First-principles data

With WC, we obtain for γ′-tetracobalt nitride (uniaxial strain ∥ [111]: -1%) a calculated band-gap energy of 0.00 eV.

Calculations on rhombohedral Al₂Na₅ (space group R3̄m) with BEEF-vdW yield a calculated band-gap energy of 0.00 eV.